{"formula": "orthorhombic scandium(III) selenide (001)/tetragonal Ba2TiSi2O8(110) heterostructure", "xc": "r2SCAN+rVV10 with HSE06 band edges", "valence band offset of the film with respect to the substrate [eV]": 3.41, "conduction band offset of the film with respect to the substrate [eV]": -1.21}